First-principles data

CuZn (space group R-3m), +1.5% biaxial strain in the (0001) plane; DFT-PBEsol; out-of-plane strain normal to (0001): -0.908 %
LiGaSSe (space group I212121, no. 24); DFT-PBE; E_form: -0.97 eV/atom
Ba2TiTaO6 (space group P4/mmm, no. 123); DFT-PBE; cell volume per atom: 13.6 Å^3/atom
ordered In0.5Ga0.5P (space group P3m1, no. 156), at 6 GPa; RPBE; calculated smallest direct gap: 0.974 eV [experiment: In0.5Ga0.5P (alloy, F-43m) at ambient pressure: band gap 1.85 eV (direct)]
SnMo3S8 (space group Imm2, no. 44); r²SCAN+rVV10; DOS near EF (about ±0.4 eV): 0.199 states/eV per atom
CuHgCl4 (space group P-4m2, no. 115); PBE+D3(BJ); mass per unit volume: 4.395 g/cc; average nearest-neighbour interatomic distance: 2.391 Å; cell length a: 4.031 Å; cell length c: 9.440 Å; mean distance between the copper site and the 4 closest atoms: 2.251 Å
BrF3 (space group Cmc21, no. 36); PBE+D3; electron effective mass: 1.49 m_0
Bi2Sb4Te9 (space group P-3m1, no. 164), (0001) plane strained biaxially by -3%; hybrid DFT (HSE06); calculated smallest direct gap: 0.646 eV